Simulation summary

formula & space group & theory & result \\
\hline
Li2GeS3 & Imm2 & PBEsol & calculated band gap 1.20 eV \\
ordered Hf₀.₅Ti₀.₅Ni & P2₁/m, #11 & HISS & density of states within about 0.2 eV of the Fermi level 0.410 states/eV per atom \\